DFT results

compound & symmetry & system & theory & remark & energy of formation [eV] \\
\hline
hexagonal ordered W0.5Mo0.5SSe & P-6m2 & neutral missing molybdenum atom, 24-atom supercell, elemental reference states & PBE+D3(BJ) & - & 6.8 \\
Mg2SiO4 & Fd-3m & neutral Mg vacancy, 28-atom cell, from the pure elements & MACE-MPA-0 (machine-learned potential) & - & 7.3 \\
perovskite KMgH3 & - & neutral missing magnesium atom, 40-atom supercell, elemental reference states & r2SCAN & doubtful: it includes the strain energy of another functional's geometry & 6.1 \\
MgCu2-type BaPd2 & - & neutral missing barium atom, supercell size: 24 atoms, chemical potential limit: Ba-rich & r2SCAN+rVV10 & doubtful: it includes the strain energy of another functional's geometry & 2.1 \\
GaTe & - & neutral gallium-on-tellurium antisite defect in a sheet, supercell size: 36 atoms, chemical potential limit: Te-rich & RPBE & doubtful: it includes the strain energy of another functional's geometry & 2.9 \\
orthorhombic TiMoN2 & Pmm2 & neutral missing titanium atom, 32-atom supercell, elemental reference states & PET-OMAD-S (machine-learned potential) & - & 4.2 \\
quartz (SiO2) & P3_121 & neutral lithium interstitial, supercell size: 27 atoms, chemical potential limit: Si-rich & PET-OMat-S (machine-learned potential) & - & -0.4 \\
trigonal Zn3In2S6 & P3m1 & neutral missing zinc atom (site 3 of 3), 33-atom supercell, elemental reference states & optB88-vdW & doubtful: it includes the strain energy of another functional's geometry & 2.2 \\
GeSi5 & P-1 & neutral Si interstitial, 24-atom cell, Si-rich & PBE & doubtful & 3.3 \\
cotunnite-type CaH2 & Pnma & neutral F interstitial, 24-atom cell, Ca-rich & r2SCAN & doubtful: it includes the strain energy of another functional's geometry & -3.3 \\
monoclinic Ga3Al4As7 & Cm & neutral missing arsenic atom (site 7 of 7), 42-atom supercell, elemental reference states & PET-OMat-S (machine-learned potential) & - & 3.7 \\
Ti2AlN MAX phase & - & neutral nitrogen-on-aluminum antisite defect, 32-atom supercell, elemental reference states & PBEsol & doubtful: it includes the strain energy of another functional's geometry & 2.0 \\
Cd3Hg3Se2Te4 & P1 & neutral Te vacancy (next to 3 Cd and 1 Hg), 24-atom cell, from the pure elements & LDA & doubtful: it includes the strain energy of another functional's geometry & 2.3 \\
hexagonal ordered GaTe0.5Se0.5 & P6_3mc & neutral missing gallium atom (next to 1 Ga and 3 Se), 72-atom supercell, elemental reference states & r2SCAN+D3(BJ) & doubtful & 2.4 \\
Co & Fm-3m & neutral H interstitial, 27-atom cell, from the pure elements & r2SCAN & - & 0.4 \\
trigonal Zr4Al2CN & P-3m1 & neutral missing nitrogen atom, 32-atom supercell, elemental reference states & SevenNet-l3i5 (machine-learned potential) & - & 3.7 \\